Calculated properties

Within r2SCAN, UCo3B2 (uranium cobalt boride) [P6/mmm] is found to have an energy of formation of -0.35 eV/atom.